DFT results

Ta-decorated Σ9 (114)[1-10] symmetric tilt grain boundary in bcc Mo, 1.19 solute atoms per nm² / RPBE (remark: the same calculation in r2SCAN missed its lab check) / impurity segregation energy at its preferred segregation site, relative to its preferred site in bulk molybdenum (negative if bound) -0.39 eV